| Compound | Symmetry | Method | Remark | Result |
|---|---|---|---|---|
| Mn2GeO4 (manganese orthogermanate) | Fd-3m, no. 227 | Boltzmann equation in r²SCAN+U | without scattering by spins | κ_L,max/κ_L,min at 300 K from the r²SCAN+U phonon BTE 1.00; r2SCAN+U BTE phonon thermal conductivity κ_ph in the direction of poorest heat conduction at 300 K 10.80 W/m-K; r2SCAN+U direction-averaged lattice thermal conductivity κ_L at 300 K 10.8 W/m-K |
| CeHf7O16 | P1, no. 1 | r2SCAN meta-GGA | - | phonon thermal conductivity κ_ph in the direction where it is highest, from the Boltzmann equation with r2SCAN at 300 K 6.45 W/m-K |